Calculated properties

DD-r2SCANH gives HgZn$_{4}$Te$_{5}$ (I-4m2, No. 119) a computed VBM–CBM gap of 1.5 eV.

DFT (PBEsol) predicts that ScCu$_{2}$Ga (P4/mmm, No. 123) (remark: without LO-TO splitting) has a highest phonon wavenumber at q = 0 (without LO–TO splitting) of 244 cm^-1.

DFT (PBEsol) predicts that CaZrP$_{2}$O$_{8}$ (C2/m, No. 12) has a Debye temperature Θ$_{D}$ from the average sound velocity of 508.4 K.

HSE06 hybrid DFT gives CaZrP (P4/nmm, No. 129) a computed VBM–CBM gap of 0.0 eV.

MACE-MPA-0 (machine-learned potential) gives BaLaCuO4 (I4mm) (remark: without LO-TO splitting) a highest phonon wavenumber at q = 0 (without LO–TO splitting) of 519 cm^-1.

DFT (PBEsol) gives Fr$_{2}$Se$_{3}$ (Cmc2$_{1}$, No. 36) an atomic volume of 38 Å3/atom.

HISS predicts that VAu (P4/nmm) has a computed VBM–CBM gap of 0.0 eV.

MS-PBEl gives Ti$_{4}$GeSi$_{7}$ (P4mm, No. 99) an atomic volume of 14 Å3/atom.